First-principles data

We ran r²SCAN on HSE06 geometries on interstitial N in wurtzite ZnO in P6$_{3}$mc (charge +2, spin 1/2, about Cs symmetry, nucleus: Zn with 3 O at 1.92 to 1.93 Å, 2.92 Å from the atom with the most spin, mean of 2 alike) (remark: this charge is never the stable one; the isotropic part lacks core polarization) and found that its isotropic hyperfine coupling constant of ⁶⁷Zn is 5.64 MHz and its ⁶⁷Zn anisotropic hyperfine constant b (A∥ = a + 2b) is 0.64 MHz.